Calculations on substitutional palladium on the magnesium site in magnesium oxide (MgO) (spin magnetic moments of 1 and 2 μB in charge states +1 and 0, respectively) with HISS + one-dimensional multiphonon theory with HSE06 coupling (remark: from an extrapolated curve; other routes probably dominate; such values missed their lab check badly, and real capture can be far faster) yield a hole capture cross section by direct multiphonon emission at 300 K for the defect in charge state 0 of 5.2e-21 cm².
With r2SCAN + one-dimensional multiphonon theory with HSE06 coupling, we obtain for Se on Zn's site in zinc-blende ZnSe [F-43m] (net spin 0 μB at charge +2 and 1 μB at charge +1) (remark: a lower electronic state was found; the carrier changes its orbital on the way; one charge would lose its carrier to a band; from an extrapolated curve; other routes probably dominate; such values missed their lab check badly, and real capture can be far faster) a direct non-radiative multiphonon capture cross-section for electrons at 300 K, defect initially in charge state +2 of 1.4e-17 cm².